PBEsol predicts that the (110) face of tetragonal LaLuN2 (No. 123) (7.5 Å thick) (remark: doubtful: it includes the strain energy of another functional's geometry) has a surface energy of 0.7 J/m2. When ZrO2 (monoclinic, P21/c) is measured, the mean surface energy is 2.9 J/m² (surface enthalpy, hydrated surface, averaged over facets, calorimetry on nanoparticles). PBEsol predicts that the (100) surface of ZrO2 (C2/m) (6.3 Å film) has a surface energy of 0.7 J/m2. EAM (force field) predicts that the (110) face of cubic CoPtAgAl (No. 216) (8.6 Å thick) has a surface energy of 1.0 J/m2. EAM (force field) gives the (100) face of orthorhombic WMo (No. 65) (6.3 Å thick) a surface energy of 2.8 J/m2. r²SCAN gives the (11-20) face of trigonal Pb3SSeTe (No. 156) (6.6 Å thick) (remark: doubtful: it includes the strain energy of another functional's geometry) a surface energy of 0.5 J/m2. PBE gives the (11-20) face of trigonal Zn2SSe (No. 156) (4.0 Å thick) a surface energy of 0.2 J/m2. PBEsol predicts that the (11-20) surface of MoRu (P-6m2) (6.8 Å film) has a surface energy of 3.0 J/m2. PET-OMat-S (machine-learned potential) predicts that the (110) surface of NiSi2 (Fm-3m) (17.3 Å film) has a surface energy of 1.1 J/m2. PET-OMat-S+D3(BJ) (machine-learned potential) predicts that the (010) face of orthorhombic InGaAlSb3 (No. 44) (6.7 Å thick) has a surface energy of 0.6 J/m2. LDA (VWN) gives the (0001) face of hexagonal AgMg3 (No. 194) (12.2 Å thick) (remark: doubtful: it includes the strain energy of another functional's geometry) a surface energy of 0.9 J/m2. MACE-MPA-0 (machine-learned potential) gives the (11-20) face of hexagonal TaNbC2 (No. 187) (3.7 Å thick) a surface energy of 2.3 J/m2. Measurements on Ni (Fm-3m) find a mean surface energy of 2.28 J/m² (crystal-vapor). SevenNet-0 (machine-learned potential) predicts that the (0001) face of hexagonal close-packed nickel (14.3 Å thick) has a surface energy of 1.7 J/m2.